{"compound": "otherwise clean Si(001)-2×1", "system": "band of the bend of GeH bonded to three Si (2 modes per cell) at the reacting site before the step Cl* + H* → HCl(g) (at the two atoms of one dimer (Si-Cl and Ge-H)), 2.4 nm² cell", "method": "rev-vdW-DF2", "remark": "not checked against measurements", "infrared intensity (per cell, field normal to the surface) [km/mol]": 5.1}
{"compound": "α-cristobalite SiO2(101) with 4.9 single silanols per nm²", "system": "band of the bend of CH bonded to two C and O (mixed with the umbrella of CH3 bonded to C; 3 modes per cell) at the reacting site after the step O-SiMe3* + [AlMe2(OiPr)]2 → O-Al2Me3(OiPr)2* + SiMe4 (earlier: SiMe3(NMe2) binds at O-H and loses NMe2 as HNMe2), 1.6 nm² cell", "method": "r2SCAN+rVV10", "remark": "not checked against measurements; the product may have lower forms", "infrared intensity (per cell, field normal to the surface) [km/mol]": 2.9}
{"compound": "bare amorphous InGaZnO₄", "system": "band of the symmetric C-H stretch of CH3 bonded to two Zn (one mode per cell) at the reacting site after the step AlMe2* → AlMe* + Me* (earlier: AlMe3 monomer dissociates at its bond to Me), computational cell 1.2 nm² in area", "method": "PBEsol", "remark": "not checked against measurements; one small patch, and a learned potential made the glass; the product may have lower forms; rough, from few k-points", "infrared intensity (per cell, summed over both in-plane directions) [km/mol]": 4.6}
{"compound": "β-Si₃N₄(0001) covered with NH₂ (6.0 nm⁻²) and NH (6.0 nm⁻²)", "system": "band of the Si-N stretch of NH2 bonded to Si (2 modes per cell) at the reacting site before the step N-H* + SiH3(NiPr2) → N-SiH3* + HNiPr2, computational cell 1.5 nm² in area", "method": "rev-vdW-DF2", "remark": "not checked against measurements", "infrared intensity (per cell, field normal to the surface) [km/mol]": 36}